Wulff shape of monoclinic (P21/c) ZrO2, with water at a chemical potential of -1.0 eV from a free molecule's energy at 0 K, built from the faces (-101), (-111), (001), (010), (011), (100), (101), (110), (111)
functional: r2SCAN+rVV10
remark: not checked against measurements
(101) facet area fraction: 2 %